Computed values

With DFT (LDA), we obtain for Be$_4$La$_2$YScO$_{10}$ [P1] (remark: doubtful: it includes the strain energy of another functional's geometry) an energy of mixing from Be2LaYO5 and Be2LaScO5 in the Cc structure of 8.798 meV/atom.